Calculated properties

oxygen vacancy with an added fluorine atom near the interface of amorphous Al$_{2}$O$_{3}$ deposited on β-Ga$_{2}$O$_{3}$($\bar{2}$01), d$_{int}$ = 1.4 Å (in a-Al$_{2}$O$_{3}$, from interface #1) by HSE06 (remark: one site in one model; not checked against measurements) => binding energy (positive if bound) relative to interstitial F 5.2 Å into the amorphous Al2O3 (Fermi level at the CBM of β-Ga2O3) 3.01 eV